{"compound": "tetragonal La2AsSe", "space_group": "I4_1/amd", "method": "MS1", "remark": "doubtful: it includes the strain energy of another functional's geometry", "formation energy [eV per atom]": -1.92}
{"compound": "tetragonal NiFe", "space_group": "I4_1/amd", "system": "(110) face, d_slab = 9.9 Å", "method": "HSE06", "density of states within about 0.2 eV of the Fermi level [states/eV per atom]": 0.239, "spin polarisation near the Fermi level [%]": 30.79, "largest spin moment on one atom [μB]": 3.368}
{"compound": "B1 AmP", "system": "neutral americium-site vacancy (VAm), 32-atom supercell", "method": "PBEsol", "density of states within about 0.4 eV of the Fermi level [states/eV per atom]": 2.108, "spin polarisation near the Fermi level [%]": 89.85, "net spin moment of the cell [μB]": 87.21, "largest spin moment on one atom [μB]": 5.676}
{"compound": "monoclinic Cu11Sb3", "space_group": "Pm", "system": "neutral antimony-site vacancy (VSb) (site 2 of 3), Cu-rich case, periodic cell with 28 atoms", "method": "r²SCAN-L", "remark": "doubtful: it includes the strain energy of another functional's geometry", "formation energy [eV]": 1.42}
{"compound": "tetragonal AgAl3", "space_group": "P4/nmm", "system": "(100) face, d_slab = 10.1 Å", "method": "HISS", "density of states within about 0.2 eV of the Fermi level [states/eV per atom]": 0.351}
{"compound": "Sc8Se7N", "space_group": "Fmmm", "system": "close pair", "method": "r²SCAN", "remark": "doubtful", "interaction energy of the pair (negative for attraction) [eV]": -0.034}
{"compound": "monoclinic Sr2In3Bi2", "space_group": "C2/m", "system": "(100) face, d_slab = 5.6 Å", "method": "LDA", "density of states within about 0.2 eV of the Fermi level [states/eV per atom]": 0.327}
{"compound": "hexagonal AuCu5", "space_group": "P-62m", "method": "N12", "density of states within about 0.4 eV of the Fermi level [states/eV per atom]": 0.297}
{"compound": "VGaO2", "space_group": "R-3m", "method": "PBEsol+DMFT", "largest lasting moment of a d shell in the paramagnet [μB]": 0.978, "largest instantaneous moment of a d shell [μB]": 1.875, "mass enhancement of the quasiparticles": 2.440}
{"compound": "tetragonal Ag6InSb", "space_group": "P4/mmm", "method": "HISS", "density of states within about 0.4 eV of the Fermi level [states/eV per atom]": 0.220}
{"compound": "trigonal W2TiSi2C5", "space_group": "P3m1", "system": "gallium on the silicon site (GaSi) (site 2 of 2), 1 out of 8", "method": "r²SCAN", "substitution energy [eV]": 0.67}
{"compound": "monoclinic Mo2S3Te", "space_group": "C2/m", "system": "freestanding sheet, 2 monolayers", "method": "r²SCAN+D3(BJ)", "hole mass (harmonic mean over directions) [m_e]": 2.233}
{"compound": "Si5C7", "space_group": "Pm", "system": "Sn substituting for Si (site 5 of 5), 1 in 20", "method": "PBEsol", "substitution energy [eV]": 3.34}
{"compound": "orthorhombic Ta2NbMoB4", "space_group": "Amm2", "method": "WC", "density of states within about 0.4 eV of the Fermi level [states/eV per atom]": 0.323}
{"compound": "UW3N8", "space_group": "Pm-3m", "method": "PBEsol", "density of states within about 0.4 eV of the Fermi level [states/eV per atom]": 0.577, "highest zone-centre vibration of the computed cell [cm⁻¹]": 751.9}
{"compound": "monoclinic Fe3PdPt3Ni2", "space_group": "Cm", "method": "optB88-vdW", "net magnetic moment [μB per atom]": 1.28}
{"compound": "monoclinic NaVF4", "space_group": "P2_1/c", "system": "(001) face, d_slab = 7.3 Å", "method": "PET-OMat-S (machine-learned potential)", "surface energy [J/m²]": 0.50}
{"compound": "Hf3Pd4", "space_group": "R-3", "method": "r²SCAN", "density of states within about 0.4 eV of the Fermi level [states/eV per atom]": 0.574}
{"compound": "tetragonal MoGeO4", "space_group": "I4_1md", "system": "(110) face, d_slab = 6.8 Å", "method": "HSE06", "net magnetic moment [μB per atom]": 0.00}
{"compound": "HfTaN2", "space_group": "P-3m1", "system": "(10-10) surface, 5.2 Å film", "method": "r²SCAN+SOC", "surface energy [J/m²]": 1.67}
{"compound": "Nb3S4", "space_group": "P-3m1", "method": "LDA", "density of states within about 0.2 eV of the Fermi level [states/eV per atom]": 0.339}
{"compound": "tetragonal ErV2Ga4", "space_group": "I4/mmm", "method": "v2-sregTM", "density of states within about 0.2 eV of the Fermi level [states/eV per atom]": 1.192, "spin polarisation near the Fermi level [%]": -58.56, "largest spin moment on one atom [μB]": 2.858}
{"compound": "trigonal ScCoZn", "space_group": "P31m", "system": "neutral hydrogen at an interstitial site (H(i)), 27-atom host supercell, chemical potentials taken from the elemental phases", "method": "SevenNet-0 (machine-learned potential)", "remark": "doubtful: it relaxed to a cell whose proportions differ from the given one's by over 8%", "formation energy [eV]": -0.54}
{"compound": "La2Sn2O7 pyrochlore", "experiment": "optical gap 3.93 eV (cubic, hydrothermal powder, 13 nm crystallites, from absorption edge, UV-vis diffuse reflectance)", "method": "HSE06", "computed widest gap near the Fermi level [eV]": 4.479, "computed gap between filled and empty levels [eV]": 4.479}
{"compound": "triclinic KMnCl3", "space_group": "P-1", "system": "neutral manganese-site vacancy (VMn), 30-atom host supercell, chemical potentials taken from the elemental phases", "method": "LDA", "remark": "doubtful: it includes the strain energy of another functional's geometry", "formation energy [eV]": 2.03}
{"compound": "As2OS2", "space_group": "P1", "system": "sheet, 1 layer", "method": "HSE06+D3", "ionization potential [eV]": 6.19}
{"compound": "orthorhombic RuB", "space_group": "Immm", "system": "(100) face, d_slab = 8.7 Å", "method": "MACE-MPA-0 (machine-learned potential)", "surface energy [J/m²]": 2.54}
{"compound": "rhombohedral NiSe", "space_group": "R-3m", "method": "r²SCAN+D3(BJ)", "density of states within about 0.2 eV of the Fermi level [states/eV per atom]": 0.724, "mean Fermi velocity [10⁵ m/s]": 4.252}
{"compound": "tetragonal NbRhAu", "space_group": "I4mm", "system": "(110) face, d_slab = 11.9 Å", "method": "r²SCAN", "density of states within about 0.2 eV of the Fermi level [states/eV per atom]": 0.593}
{"compound": "TiSn4S5Se5", "system": "neutral selenium-site vacancy (VSe) (site 4 of 5) in a sheet, 30-atom supercell", "method": "r²SCAN", "electron affinity [eV]": 5.55}
{"compound": "Ba3NF3", "space_group": "P21/m", "method": "HSE06", "computed band gap [eV]": 2.30}
{"compound": "Sc2RuIr", "system": "(110)-oriented film, approx. thickness 9 Å, Co instead of the outermost Ir", "method": "HSE06", "density of states within about 0.2 eV of the Fermi level [states/eV per atom]": 0.430, "spin polarisation near the Fermi level [%]": -6.97, "largest spin moment on one atom [μB]": 1.757}